Q: What does r2SCAN+U give for Ni<sub>4</sub>Sr<sub>8</sub>O<sub>15</sub> (Pmmm, No. 47)?
A: The V/N is 13.3 Å3/atom.

Task: estimate the r2SCAN+rVV10 result for AlBiSe<sub>2</sub>F<sub>4</sub> (P-1, No. 2).
Answer: total magnetic moment per atom 0.00 μ_B/atom

Q: What does r2SCAN+rVV10 give for Bi<sub>5</sub>SnMn<sub>2</sub>La (P2<sub>1</sub>/m, No. 11)?
A: The ΔE<sub>f</sub> is -0.29 eV per atom.

Q: What does r2SCAN give for InTaOs2 (Fm-3m, #225)?
A: The V/N is 16.2 Å3/atom.

Q: What does r2SCAN give for IrReTi<sub>2</sub> (P4/mmm, No. 123)?
A: The shear modulus μ is 120 GPa and the tensile modulus is 310 GPa.

Task: estimate the r2SCAN result for FeWMg<sub>2</sub> (P4/nmm, No. 129).
Answer: largest atom-resolved magnetic moment 2.86 Bohr magnetons, volume magnetization μ<sub>0M</sub> 0.00 T, abs(P(E<sub>F</sub>)) 0.00 % and FM stabilisation energy against the most favourable competing order -14 meV per magnetic atom

Task: estimate the r2SCAN result for orthorhombic-II hafnium dioxide.
Answer: ΔE<sub>f</sub> -3.69 eV per atom
In experiments on HfO2 (phase not stated), the formation enthalpy is -1114 kJ/mol (298 K).

Q: What does r2SCAN+rVV10 give for Cr3BS6 (R-3)?
A: The largest atom-resolved magnetic moment is 2.62 Bohr magnetons, the volume magnetization μ<sub>0M</sub> is 0.00 T and the FM stabilisation energy against the most favourable competing order is -34.6 meV per magnetic atom.

Task: estimate the r2SCAN result for CrNi2Ir (I4/mmm).
Answer: largest atom-resolved magnetic moment 2.43 Bohr magnetons, volume magnetization μ<sub>0M</sub> 0.00 T, abs(P(E<sub>F</sub>)) 0.00 % and FM stabilisation energy against the most favourable competing order -10 meV per magnetic atom

Q: What does r2SCAN give for Fe3Ni8 (C2/m)?
A: The computed E<sub>gap</sub> is 0.00 eV.

Q: What does r2SCAN give for Al<sub>2</sub>Y<sub>6</sub>O (Fm-3m, No. 225)?
A: The shear modulus μ is 36 GPa and the tensile modulus is 92 GPa.

Task: estimate the r2SCAN result for ThMgFe8B2 (P6/mmm).
Answer: theoretical density 7.64 g/cm³, ΔE vs. competing phases 67 meV per atom, atomization energy per atom 4.86 eV per atom and Fermi-level density of states 0.50 per eV per atom

Task: estimate the r2SCAN result for AlGa<sub>3</sub>O<sub>3</sub> (P6<sub>3</sub>/mmc, No. 194).
Answer: theoretical density 5.68 g/cm³, ΔE vs. competing phases 223 meV per atom, atomization energy per atom 4.66 eV per atom and Fermi-level density of states 0.11 per eV per atom

Q: What does r2SCANh give for ZnHfWO6 (P-421m)?
A: The ΔE<sub>f</sub> is -2.64 eV per atom.

Task: estimate the r2SCAN result for SrGePN<sub>3</sub> (P2<sub>1</sub>, No. 4).
Answer: computed E<sub>gap</sub> 2.25 eV

Task: estimate the r2SCAN result for Sc<sub>3</sub>MgGeN<sub>5</sub> (P3m1, No. 156).
Answer: theoretical density 4.30 g/cm³, ΔE vs. competing phases 125 meV per atom and atomization energy per atom 5.64 eV per atom

Task: estimate the r2SCAN result for Sc6V6C2NH (Ima2).
Answer: incompressibility 85 GPa

Task: estimate the r2SCAN+rVV10 result for HgGeTe<sub>2</sub> (R-3m, No. 166).
Answer: total magnetic moment per atom 0.00 μ_B/atom

Q: What does r2SCAN give for ScTa6Ge (Pmma)?
A: The V/N is 18.4 Å3/atom.

Q: What does r2SCAN+rVV10 give for MoYSbO<sub>7</sub> (P-1, No. 2)?
A: The theoretical density is 4.78 g/cm³, the ΔE vs. competing phases is 76 meV per atom and the atomization energy per atom is 5.69 eV per atom.

Q: What does r2SCAN+rVV10 give for the (001) surface plane of ZrP<sub>2</sub>O<sub>5</sub>F<sub>4</sub> (P2<sub>1</sub>/m, No. 11)?
A: The γ<sub>surf</sub> is 0.10 J m⁻².

Q: What does r2SCAN+rVV10 give for Sn<sub>2</sub>La<sub>2</sub>O<sub>5</sub> (R-3m, No. 166)?
A: The total magnetic moment per atom is 0.00 μ_B/atom.

Task: estimate the PBEsol result for the (11-21) surface plane of BiAu<sub>3</sub>Pt<sub>2</sub>La<sub>3</sub> (P-62m, No. 189).
Answer: γ<sub>surf</sub> 0.87 J m⁻²

Task: estimate the PBEsol result for the (11-2) surface plane of Mn<sub>2</sub>B<sub>5</sub> (C2/m, No. 12) (non-spin-polarized).
Answer: γ<sub>surf</sub> 2.69 J m⁻²